First-principles data

orthorhombic AcTe3 (space group Cmcm, No. 63) was studied in r²SCAN+rVV10, where its magnetic moment per atom equals 0.00 μB per atom.

Within r²SCAN+rVV10, trigonal Ra2P2S6 (space group P-3m1, No. 164) is found to have a magnetic moment per atom of 0.00 μB per atom.